Calculations on the reaction [C4H12NSi]* + Ru(acac)2(CO)2 → [C4H12NSi]Ru(acac)2(CO)* + CO (Ru(acac)2(CO)2 = bis(acetylacetonato)dicarbonylruthenium) at a full inhibitor layer of bis(dimethylamino)dimethylsilane (bound by SiMe2(NMe2)2 + H* → SiC4H12N* + C2H7N; 2.1 per nm²), less one molecule per cell, on amorphous SiO2 surface with an OH density of 4.1 nm⁻² (1.45 nm² periodic slab model) with optB88-vdW//r2SCAN+rVV10 (remark: not checked against measurements; one patch of a glass that a learned potential made; the reference layer relaxed to a lower form; the slab has a lower form) yield a transition-state energy (relative to the separated reactants) of 0.91 eV, an activation barrier (from the adsorbed state) of 2.45 eV, a reaction energy (from the separated reactants to the adsorbed products) of 0.09 eV and a reaction energy (from the separated reactants to the separated products) of 0.10 eV.